DFT results

* SrMo5O8 [P21/c]: r2SCAN meta-GGA bulk modulus 185 GPa
* BaGeTeO6 [P312]: r2SCAN+rVV10 bulk modulus 110 GPa